Calculated properties

At the r2SCAN-D4//ωB97X-D3(BJ) level, the gas-phase ion-pair formation e⁻ + Me2SO → CH3SO⁻ + CH3⁺ + e⁻ (parent molecule: dimethyl sulfoxide) (remark: not checked against measurements) shows a 0 K thermochemical limit for the reaction of 11.31 eV.
At the ωB97M-V//ωB97X-D3(BJ) level, the gas-phase dissociative ionization e⁻ + Ru(dmbd)(CO)3 → Ru(CO)3 + dmbd⁺ + 2 e⁻ (dmbd: 2,3-dimethylbutadiene) (remark: not checked against measurements) shows a 0 K thermochemical limit for the reaction of 11.25 eV.